First-principles data

We ran PBE0-D3(BJ) on the gas-phase reaction CuCl(NCMe) → CuCl + MeCN (NCMe: acetonitrile) and found that its d_reactant(Cu-N), leaving ligand is 1.811 angstrom, its Σ(Wiberg-Mayer bond orders) to the leaving ligand is 0.38, its relaxed force constant of the dissociating bond is 211 N/m, its Bader charge of the leaving ligand in the reactant is 0.04 e and its electronic dissociation energy to unrelaxed fragments is 179 kJ mol⁻¹.